crystal  space group  measured  theory  enthalpy of formation [eV/atom]
Au2Al3Si5  P21/m  -  r2SCAN  -0.17
Hf1 O7 Ta2  P6₃/m  -  r2SCAN+rVV10  -3.20
Al1 Mn1 Si2  C2/m  -  r2SCAN  -0.10
IrSbTe4  P63/mmc  -  r2SCAN+rVV10  -0.03
Bi1 Pt2 Sc5  C2/c  -  r2SCAN  -0.96
Se5 Sn3  P2₁/m  -  r2SCAN+rVV10  -0.43
Mo1 O6 Sn3  P6₃22  -  r2SCAN+rVV10  -1.65
Hf1 Te1  P4/nmm  -  r2SCAN  -0.78
alpha-cristobalite germania  P4₁2₁2  GeO2 (phase not stated): formation enthalpy -538 kJ/mol (298 K)  r2SCAN  -1.75
Mn2 Pd1  I4/mmm  -  r2SCAN+rVV10  -0.34
Ge1 O2 Ti2  C2/m  -  r2SCAN  -2.18
S1 Se1 V1  P6₃mc  -  r2SCAN+rVV10  -0.95
Fe2 In3 Mn1 O9  Cmcm  -  r2SCAN+U  -1.87
As1 Ba1 Li1  P6̄m2  -  HSEsol  -1.10
Mn1 Nb15 O11  P4/mmm  -  PBEsol  -1.66
RuSi (ruthenium monosilicide)  P6₃/mmc  RuSi (phase not stated): formation enthalpy -84.098 kJ/mol  r2SCAN+rVV10  0.00
In1 O4 Ti4  C2/m  -  r2SCAN  -2.45
Ga2 Mg1 O6 Ti1  R3  -  r2SCAN  -2.63
InNbRuS5  R3m  -  r2SCAN+rVV10  -0.69
Mo2FeB2  P4/mbm  -  r2SCAN  -0.45
O6 Ru2 Zr1  P3̄1m  -  r2SCAN  -1.92
Co3Si5  C2/m  -  r2SCAN  -0.40
Mo6 O21 Sr8  P1  -  r2SCAN  -2.64
Fe1 Mg1 Mo1 O4  Imma  -  r2SCAN+U  -2.18